Calculated properties

| Formula | Space group | Case | Functional | Remark | Result |
|---|---|---|---|---|---|
| GeSc2Te4 | - | Sb substituting for Ge in a sheet, 1 in 4 | r2SCAN meta-GGA | doubtful | cell spin magnetic moment 0.991 Bohr magnetons |
| TiNbCo₄ | F-43m, no. 216 | Cr on the Nb site, 1 in 4 | GGA-PBE | doubtful | cell spin magnetic moment 7.638 Bohr magnetons |
| SiGe₁₁ | P3m1, no. 156 | Tl on the Si site, 1 in 4 | GGA-PBEsol | doubtful | cell spin magnetic moment 0.000 Bohr magnetons; maximum local spin moment 0.000 Bohr magnetons |
| Si₆C₅Ge | R3, no. 146 | neutral vacancy on the C sublattice (site 3 of 3), 24-atom cell | GGA-PBE | doubtful: the moment doesn't fit the electron count, so bands are partly filled on this k-mesh | cell spin magnetic moment 1.071 Bohr magnetons; maximum local spin moment 0.090 Bohr magnetons |
| ordered In₀.₅Al₀.₅N | P3m1, no. 156 | neutral vacancy on the Al sublattice, 36-atom cell | WC | - | cell spin magnetic moment 2.945 Bohr magnetons; maximum local spin moment 0.593 Bohr magnetons |
| GaAl2PAs2 | P3m1 | neutral P interstitial, 24-atom cell | GGA-PBEsol | doubtful: the moment doesn't fit the electron count, so bands are partly filled on this k-mesh | cell spin magnetic moment 0.554 Bohr magnetons; maximum local spin moment 0.076 Bohr magnetons |
| zhangpeishanite (BaFCl) | - | S on the Cl site, 1 in 8 | DFT-LDA | - | cell spin magnetic moment 1 Bohr magnetons; maximum local spin moment 0.844 Bohr magnetons |
| WMoSSe₃ | P3m1, no. 156 | neutral Mo on the S site, 24-atom cell | rev-vdW-DF2 | - | cell spin magnetic moment 2 Bohr magnetons; maximum local spin moment 1.568 Bohr magnetons |
| KSrCO3F | P-6m2 | N substituting for O, 1 in 18 | GGA-PBEsol | - | cell spin magnetic moment 1 Bohr magnetons; maximum local spin moment 0.327 Bohr magnetons |
| Mg₅ZnO₆ | Amm2, no. 38 | Au on the Mg site (site 3 of 5), 1 in 20 | PBEsol+D3(BJ) | - | cell spin magnetic moment 1 Bohr magnetons; maximum local spin moment 0.425 Bohr magnetons |
| HfZrGe₂O₈ | I-4, no. 82 | Sb on the Ge site (site 2 of 2), 1 in 4 | GGA-PBEsol | - | cell spin magnetic moment 0.905 Bohr magnetons; maximum local spin moment 0.219 Bohr magnetons |
| Ge5SiN8 | I-4 | neutral N vacancy (next to 3 Ge), 28-atom cell | AM05 | doubtful: the moment doesn't fit the electron count, so bands are partly filled on this k-mesh | cell spin magnetic moment 0.831 Bohr magnetons; maximum local spin moment 0.254 Bohr magnetons |
| CdMnTi₂O₆ | Pc, no. 7 | neutral Ti on the Cd site, 40-atom cell | r2SCAN meta-GGA | not the ground state | cell spin magnetic moment 21.92 Bohr magnetons; maximum local spin moment 4.120 Bohr magnetons |
| InAl₆P₅As₂ | Imm2, no. 44 | neutral vacancy on the Al sublattice (site 2 of 6), 28-atom cell | GGA-PBEsol | doubtful | cell spin magnetic moment 0.130 Bohr magnetons; maximum local spin moment 0.024 Bohr magnetons |
| monoclinic Na₂CO₃ | - | B on the C site, 25% B | revTPSS | - | cell spin magnetic moment 1.008 Bohr magnetons; maximum local spin moment 0.252 Bohr magnetons |
| HfS₂ | - | Sb on the S site in a sheet, 12.5% Sb | DFT-LDA | doubtful | cell spin magnetic moment 0.000 Bohr magnetons; maximum local spin moment 0.000 Bohr magnetons |
| Sn2SSe3 | P-3m1 | Nb substituting for Sn (next to 6 Se), 25% Nb | DFT-LDA | doubtful | cell spin magnetic moment 0.094 Bohr magnetons; maximum local spin moment 0.058 Bohr magnetons |
| SrSi6N8 | Imm2 | C substituting for N (site 1 of 3), 6.25% C | GGA-PBEsol | - | cell spin magnetic moment 1 Bohr magnetons; maximum local spin moment 0.325 Bohr magnetons |
| KBe₂BO₃F₂ | R32, no. 155 | N on the O site, 1 in 12 | GGA-PBE | - | cell spin magnetic moment 1 Bohr magnetons; maximum local spin moment 0.402 Bohr magnetons |
| Sb₂Se₃ | - | Ge on the Sb site (6-fold site) in a sheet, 12.5% Ge | r2SCAN meta-GGA | - | cell spin magnetic moment 1 Bohr magnetons; maximum local spin moment 0.174 Bohr magnetons |
| KBa₄Sb₃O | Fmmm, no. 69 | La on the Ba site, 1 in 16 | GGA-PBE | - | cell spin magnetic moment 1 Bohr magnetons; maximum local spin moment 0.061 Bohr magnetons |
| Lu₃InN₄ | C2/m, no. 12 | neutral N interstitial, 32-atom cell | r2SCAN meta-GGA | - | cell spin magnetic moment 1 Bohr magnetons; maximum local spin moment 0.181 Bohr magnetons |
| In2GaAlN4 | Pm | C substituting for N (site 4 of 4), 1 in 16 | GGA-PBE | - | cell spin magnetic moment 0.923 Bohr magnetons; maximum local spin moment 0.208 Bohr magnetons |
| ordered GaSe₀.₅S₀.₅ | P-6m2, no. 187 | Cl on the S site, 1 in 8 | HSE03 | doubtful | cell spin magnetic moment 0.500 Bohr magnetons; maximum local spin moment 0.041 Bohr magnetons |
| FePI | Pmn2₁, no. 31 | neutral vacancy on the P sublattice, 24-atom cell | GGA-PBEsol | doubtful: the moment doesn't fit the electron count, so bands are partly filled on this k-mesh | cell spin magnetic moment 4.83 Bohr magnetons; maximum local spin moment 1.623 Bohr magnetons |
| MgGa₂O₄ | I4₁/amd, no. 141 | Cu on the Mg site, 1 in 4 | PBE+U | - | cell spin magnetic moment 1 Bohr magnetons; maximum local spin moment 0.552 Bohr magnetons |
| LiAgO | P-42m, no. 111 | neutral vacancy on the Li sublattice, 24-atom cell | r2SCAN meta-GGA | doubtful: the moment doesn't fit the electron count, so bands are partly filled on this k-mesh | cell spin magnetic moment 0.544 Bohr magnetons; maximum local spin moment 0.092 Bohr magnetons |
| β-CrPO4 | Cmcm | Sn substituting for P, 25% Sn | PBEsol+U | not the ground state | cell spin magnetic moment 11 Bohr magnetons; maximum local spin moment 2.883 Bohr magnetons |
| Zn2SiO4 | I-42d | neutral Si vacancy, 28-atom cell | GGA-PBEsol | - | cell spin magnetic moment 4 Bohr magnetons; maximum local spin moment 0.643 Bohr magnetons |
| ordered Ge₀.₅Si₂.₅N₄ | I-4, no. 82 | neutral vacancy on the Si sublattice (site 2 of 2), 28-atom cell | r2SCAN meta-GGA | - | cell spin magnetic moment 4 Bohr magnetons; maximum local spin moment 0.541 Bohr magnetons |
| TiSi5C6 | P3m1 | P substituting for Si (site 1 of 5), 6.67% P | GGA-PBEsol | doubtful: the moment doesn't fit the electron count, so bands are partly filled on this k-mesh | cell spin magnetic moment 0.800 Bohr magnetons; maximum local spin moment 0.152 Bohr magnetons |
| Bi₃SbSe₃Te₃ | - | neutral vacancy on the Te sublattice (next to 5 Bi and 1 Sb) in a sheet, 20-atom cell | GGA-PBEsol | doubtful | cell spin magnetic moment 0.214 Bohr magnetons; maximum local spin moment 0.036 Bohr magnetons |